First-principles data

Compound  Space group  Case  Functional  Remark  Segregation energy to the dislocation for charge state +1, sign chosen so that positive means attraction [eV]
cubic Si  Fd3̄m, No. 227  interstitial Al at the perfect 60° dislocation, Burgers vector 1/2⟨110⟩, line along ⟨110⟩, glide plane (111), core structure: glide set, with a 5/7 ring and its core atoms paired along the line, one defect per 15.4 Å of line  dielectric-dependent r²SCAN hybrid on r²SCAN geometries  the same calculation in r2SCAN missed its lab check  1.43